InGaZnO₄ with an amorphous structure, In atom (bonded to 5 O; 2.52 Å from the defect) at interstitial H (charge +1; as a hydroxyl; nearest metals In at 2.3 Å, Ga at 2.4 Å, In at 2.5 Å, Ga at 2.6 Å and Ga at 2.9 Å)
functional: LAK on r2SCAN geometries
remark: such values missed their lab check, which had only other elements; a learned potential made the glass
¹¹⁵In NQCC (C_Q): 97 MHz